Calculated properties

We ran hybrid DFT (HSE06) on the tetragonal SrMg2PtIn(100) surface [I4mm] (8.7 Å thick film) (remark: doubtful: it includes the strain energy of another functional's geometry) and found that its surface energy per unit area is 0.79 J m⁻².
We ran DFT (LDA) on the (100) surface of SrIn2I4 [C2/m] (6.1 Å film) (remark: doubtful: it includes the strain energy of another functional's geometry) and found that its surface energy per unit area is 0.10 J m⁻².
We ran DFT (r2SCAN) on the orthorhombic Ca6Zn5Ga(010) surface [Cmmm] (15.3 Å thick film) and found that its surface energy per unit area is 0.73 J m⁻².
We ran PET-OMat-S (machine-learned potential) on the hexagonal Pd6Ge2S(10-10) surface [P-62m] (6.0 Å thick film) and found that its surface energy per unit area is 1.24 J m⁻².